A neutral missing Mo atom (next to 6 S) in WMo3S6Te2 (P-6m2, no. 187) (simulation box of 36 atoms) was studied in rVV10 (remark: doubtful), where its net spin magnetisation per cell equals 0.219 μ_B and its largest atomic spin magnetic moment equals 0.046 μ_B.